Calculated properties

| Compound | System | Method | Remark | Result |
|---|---|---|---|---|
| Al-substituting Ru at the [001] symmetric tilt Σ5 (210) grain boundary in CsCl-type NiAl | 0.73 nm² per solute atom | r2SCAN meta-GGA | not checked against measurements | impurity segregation energy at the most favourable site with respect to a substitutional lattice site in bulk NiAl (negative = exothermic) -1.26 eV |
| Mo substituting for Ni at the coincidence interface of NiAl(110) with O-terminated α-quartz SiO2(0001) | substituting on the most compressed Ni site, one solute atom per 1.74 nm², matched at 15:8 surface cells, rotated by 30°, SiO2 strained by 2.9% and 0.8% | r2SCAN meta-GGA | not checked against measurements; an idealized interface, with no sites tried inside the SiO2; the partner has distorted | E_seg relative to a substitutional site in bulk NiAl (negative if bound) -0.34 eV |